DFT results

| compound | space group | case | method | remark | result |
|---|---|---|---|---|---|
| Mg2ZnP2 | P3m1 | electrons | HSE06 with spin–orbit coupling | - | Seebeck coefficient at 900 K (doping 1e+18 per cm³) -647 μV/K; Seebeck coefficient at 900 K (doping 1e+19 per cm³) -449 μV/K; Seebeck coefficient at 900 K (doping 1e+20 per cm³) -259 μV/K; Seebeck coefficient at 900 K (doping 1e+21 per cm³) -108 μV/K |
| LaTe2 | Pma2 | electrons | r2SCAN with spin–orbit coupling | The undoped crystal's own electrons and holes change the coefficient by 10 μV/K or more up to 10²⁰ per cm³ at 300 K, up to 10²⁰ at 600 K and up to 10²¹ at 900 K, and the second set's often at heavier doping and lower temperature too. Those values, of which some even have their sign reversed, hang on the overlap, and on giving electrons and holes the same relaxation time. r2SCAN can close a real gap. HSE06 gives these bands no gap | Seebeck coefficient at 900 K (doping 1e+18 per cm³) 72 μV/K; Seebeck coefficient at 900 K (doping 1e+19 per cm³) 71 μV/K; Seebeck coefficient at 900 K (doping 1e+20 per cm³) 55 μV/K; Seebeck coefficient at 900 K (doping 1e+21 per cm³) -66 μV/K |
| Na2Ga2GeS6 | Fdd2 | holes | r2SCAN with spin–orbit coupling | - | Seebeck coefficient at 900 K (doping 1e+18 per cm³) 799 μV/K; Seebeck coefficient at 900 K (doping 1e+19 per cm³) 601 μV/K; Seebeck coefficient at 900 K (doping 1e+20 per cm³) 404 μV/K; Seebeck coefficient at 900 K (doping 1e+21 per cm³) 214 μV/K |
| hexagonal ZrSe2 | #186 | n-type carriers | HSE06 with spin–orbit coupling | - | Seebeck coefficient at 900 K (doping 1e+18 per cm³) -377 μV/K; Seebeck coefficient at 900 K (doping 1e+19 per cm³) -551 μV/K; Seebeck coefficient at 900 K (doping 1e+20 per cm³) -362 μV/K; Seebeck coefficient at 900 K (doping 1e+21 per cm³) -166 μV/K |
| rhombohedral ZnInAsTe | #160 | n-type carriers | HSE06 with spin–orbit coupling | - | Seebeck coefficient at 900 K (doping 1e+18 per cm³) -306 μV/K; Seebeck coefficient at 900 K (doping 1e+19 per cm³) -140 μV/K |
| CaGa2 | P63/mmc | holes | r2SCAN with spin–orbit coupling | The undoped crystal's own electrons and holes change the coefficient by 10 μV/K or more up to 10²⁰ per cm³ at 300 K, up to 10²⁰ at 600 K and up to 10²¹ at 900 K, and the second set's often at heavier doping and lower temperature too. Those values, of which some even have their sign reversed, hang on the overlap, and on giving electrons and holes the same relaxation time. r2SCAN can close a real gap. HSE06 gives these bands no gap | Seebeck coefficient at 900 K (doping 1e+18 per cm³) -36 μV/K; Seebeck coefficient at 900 K (doping 1e+19 per cm³) -36 μV/K; Seebeck coefficient at 900 K (doping 1e+20 per cm³) -31 μV/K; Seebeck coefficient at 900 K (doping 1e+21 per cm³) 27 μV/K |
| rhombohedral ZnZrO3 | #167 | n-type carriers | HSE06 with spin–orbit coupling | - | Seebeck coefficient at 900 K (doping 1e+18 per cm³) -555 μV/K; Seebeck coefficient at 900 K (doping 1e+19 per cm³) -359 μV/K; Seebeck coefficient at 900 K (doping 1e+20 per cm³) -180 μV/K; Seebeck coefficient at 900 K (doping 1e+21 per cm³) -109 μV/K |
| rhombohedral CdCl2 | #166 | holes | r2SCAN with spin–orbit coupling | - | Seebeck coefficient at 900 K (doping 1e+18 per cm³) 894 μV/K; Seebeck coefficient at 900 K (doping 1e+19 per cm³) 696 μV/K; Seebeck coefficient at 900 K (doping 1e+20 per cm³) 497 μV/K; Seebeck coefficient at 900 K (doping 1e+21 per cm³) 299 μV/K |